DFT results

PBE0-D3(BJ)//ωB97X-D3(BJ) predicts that the gas-phase dissociative electron attachment e⁻ + Mo(CO)5(CNMe) → Mo(CO)4(CNMe)⁻ + CO (CNMe: methyl isocyanide) (remark: not checked against measurements) has a minimum energy thermochemically required for the reaction at 0 K of 0.23 eV.

RPBE//rev-vdW-DF2 predicts that the (CH3)3CN(ads) layer on TaN(10-11) (ε phase, N-term.) (1.96 nm² surface supercell) (remark: not checked against measurements) has a mean formation energy per adsorbate at 3.6 per nm², referenced to CH4(g), NH3(g) and H2(g) of 2.91 eV.

LAK ΔSCF on r2SCAN geometries predicts that an O atom (neighbours In at 2.11 Å (which has 5 O), In at 2.11 Å (5 O), In at 2.15 Å (5 O), In at 2.30 Å (5 O)) in non-crystalline In2O3 (sample 3, generated by quenching, no defect introduced) (remark: not checked against measurements; a learned potential made the glass) has an O 1s core-level shift (CLS) from the mean O binding energy in the pristine film of 0.71 eV.

r2SCAN+rVV10 predicts that wurtzite AlN with 12.5% Zn on the cation sublattice compensated by V_N on 4.17% of N sites (fully relaxed, single Al42Zn6N46 SQS) has a mean Z*⊥(Al), perpendicular to c of 2.52 e, an average Born effective charge of Al along the c axis of 2.66 e, a mean Z*⊥(Zn), perpendicular to c of 1.59 e, an average Born effective charge of Zn along the c axis of 1.78 e, a mean Z*⊥(N), perpendicular to c of -2.51 e and an average Born effective charge of N along the c axis of -2.66 e.

r2SCAN+rVV10 gives the reaction Zn-O + H2O → Zn-OH + H-O of one molecule with one Zn-O bond in glassy InGaZnO4 (one reaction site selected for a low transition state, bond length 2.05 Å, 4 O on the attacked Zn, 2 Ga and 2 Zn on the leaving O, angles to that bond at O of 99°, 113° and 126°) (remark: this method missed its lab check on reaction energies; a learned potential made the glass; other bonds change too; the search is unsure in glasses with a metal) a Gibbs energy of reaction ΔrG (25 °C, all partial pressures 1 bar) of 0.11 eV, a Gibbs energy of reaction ΔrG (400 °C, all partial pressures 1 bar) of 0.75 eV and a Gibbs energy of reaction ΔrG (900 °C, all partial pressures 1 bar) of 1.57 eV.

r2SCAN+rVV10 gives SiH3 adsorbed on Ru(0001), with a quarter layer of O in hcp hollows (2×2) (coverage 0.99 per nm², intact) (remark: at best metastable, as a reacted form is lower in r2SCAN+rVV10) a shortest bond length between an Si atom of the adsorbate and an Ru atom of the surface of 2.44 angstrom, a shortest bond length between an H atom of the adsorbate and an Ru atom of the surface of 1.72 angstrom and a largest change in silicon-hydrogen bond length on adsorption of 0.223 angstrom.

optB88-vdW//r2SCAN+rVV10 predicts that the reaction CoCp(CO)2 → Co(CO)2* + C5H5* (CoCp(CO)2 = dicarbonyl(cyclopentadienyl)cobalt) on clean (100) surface of TiN (1.16 nm² surface unit cell) (remark: not checked against measurements) has an adsorbed-product state energy with respect to the isolated reactants of -1.08 eV.

transition-state theory on rev-vdW-DF2//r2SCAN+rVV10 predicts that the reaction O-H* + Ru(cymene)(chd) → O-Ru(cymene)(chd·H)* (Ru(cymene)(chd) = (1,3-cyclohexadiene)(p-cymene)ruthenium) on (0001) surface of β-Si3N4 with 6.0 OH and 6.0 NH groups per square nanometre (supercell area 1.50 nm², p_gas = 10 Pa) (remark: this method missed its lab check on sticking probabilities; a lower path may exist; the product can fall back, so it assumes a further step that takes 1 s; the slab has a lower form) has a log10 of the site-normalized net reaction rate in s⁻¹ at 150 °C, with competing channels neglected of -15.0, a log10 of the site-normalized net reaction rate in s⁻¹ at 250 °C, with competing channels neglected of -15.3, a log10 of the site-normalized net reaction rate in s⁻¹ at 350 °C, with competing channels neglected of -15.4 and a log10 of the site-normalized net reaction rate in s⁻¹ at 450 °C, with competing channels neglected of -15.6.

DD-r2SCAN + one-dimensional multiphonon theory with HSE06 coupling predicts that Ag on Hf's site in monoclinic HfO2 in P21/c (net spin 1 μB at charge 0 and 0 μB at charge -1) (remark: one charge is never the lowest (negative U); the host also self-traps holes; from an extrapolated curve; other routes probably dominate; such values missed their lab check badly, and real capture can be far faster) has a direct MPE hole capture cross section at 300 K (initial charge -1) of 7.4e-15 cm².

vdW-DF2 gives Hf(OMe)4 adsorbed on Mo(110), with half a layer of O in threefold hollows (2×1) (adsorbed without dissociation, 0.89/nm²) a shortest bond length between an Hf atom of the adsorbate and an O atom of the surface of 2.31 angstrom.

CCSD(T)//ωB97X-D3(BJ) gives the gas-phase dissociative ionization e⁻ + ReO2(OMe) → ReO(OMe) + O⁺ + 2 e⁻ (remark: not checked against measurements; a large triples correction) a minimum energy thermochemically required for the reaction at 0 K of 20.50 eV.

LDA gives P21/c HfO2 with 6.25% of the cations replaced by La, charge-balanced by O vacancies at 1.56% site concentration (in-plane lattice fixed to the polar phase's (001) plane at -2% biaxial strain, most stable orientation of this phase, one Hf30La2O63 special quasirandom structure) (remark: not checked against measurements) a shortest cell edge in the pseudocubic setting of 4.903 angstrom, a middle pseudocubic lattice parameter of 5.107 angstrom and a length of the longest pseudocubic cell edge of 5.300 angstrom.

r2SCAN-D4//PBE0-D3(BJ) predicts that the gas-phase reaction WF4Cl2 → WF3Cl2 + F has a bond dissociation enthalpy at 298 K of 459.7 kJ/mol.

scalar-relativistic r2SCAN gives an isolated system of two neutral technetium atoms (pair potential normalized to the Coulomb repulsion of the bare nuclei, lowest electronic state obtained) (remark: not checked against measurements) a Coulomb screening function at an internuclear distance of 0.3 Å of 0.123, a Coulomb screening function at an internuclear distance of 0.35 Å of 0.0982, a Coulomb screening function at an internuclear distance of 0.4 Å of 0.0787, a Coulomb screening function at an internuclear distance of 0.45 Å of 0.0622, a Coulomb screening function at an internuclear distance of 0.5 Å of 0.0501 and a Coulomb screening function at an internuclear distance of 0.6 Å of 0.0341.

r²SCAN predicts that C54 TiSi2(001) with 7.6 N atoms per nm², deposited at random and annealed (mean of 2 samples, 157 Å² surface cell, with a the shortest axis and c the longest) (remark: not checked against measurements; the bare face reconstructs in this cell) has a fraction of reflected electrons with conserved in-plane wavevector of 0.28 and an interband reflection fraction for electrons of 0.57.

r²SCAN gives H trapped at a vacancy in W in #223 (energetically most favorable W site, H adjacent to 4 W) a partial charge on hydrogen from Bader analysis of -0.39 e and a Bader atomic volume of hydrogen of 4.7 Å³.